Calculations on tetragonal Sr<sub>2</sub>Au<sub>4</sub>AlSn<sub>3</sub> [P-4m2] with DFT (r2SCAN) yield a N(E<sub>F</sub>) of 0.37 per eV per atom.
With DFT (r2SCAN), we obtain for tetragonal La<sub>2</sub>PdPt<sub>4</sub>Ga<sub>3</sub> [P-4m2] a DOS(E<sub>F</sub>) (with SOC) of 0.40 per eV per atom.
With DFT (r2SCAN), we obtain for Ni3P2 [C2/m] an enthalpy of formation of -0.44 eV/atom.
With DFT (r2SCAN), we obtain for La4Ir2S [C2/m] an optical reflectivity R at 450 nm of 38 %, an optical reflectivity R at 550 nm of 31 %, an optical reflectivity R at 633 nm of 30 % and an optical reflectivity R at 650 nm of 32 %.
With DFT (r2SCAN), we obtain for V6CrGa [Amm2] a 3d-projected local density of states at the Fermi level per eV per vanadium atom of 1.09, a 3d-projected local density of states at the Fermi level per eV per chromium atom of 0.97, a 4s-projected local density of states at the Fermi level per eV per gallium atom of 0.034 and a 4p-projected local density of states at the Fermi level per eV per gallium atom of 0.27.
Calculations on orthorhombic sodium sulphide [Pnma] with DFT (r2SCAN) yield a band-gap shift per unit pressure of 112 meV/GPa, a calculated bandgap volume deformation potential α<sub>V</sub> of -3.47 eV, a calculated volume deformation potential of the minimum direct band gap of -3.47 eV and a bulk modulus −V(∂P/∂V) of 30.9 GPa. When Na2S (antifluorite, Fm-3m) is measured, the bulk modulus is 49.4 GPa.
With r²SCAN+rVV10 shifted to the HSE06 gap, we obtain for monoclinic CaCO<sub>3</sub>·6H<sub>2</sub>O [C2/c] a refractive index for 589 nm light polarised at an angle of 36° to the a-axis of 1.48, a real part of the refractive index for E ∥ b at 589 nm of 1.56 and an index of refraction at 589 nm for light polarized 15° from the c-axis of 1.58. As measured, CaCO3·6H2O (C2/c) has a refractive index of 1.538 (ikaite, single crystal, at 589 nm, middle principal value).
Calculations on cubic holmium dihydride with DFT (r2SCAN) yield a K<sub>0</sub> of 91 GPa.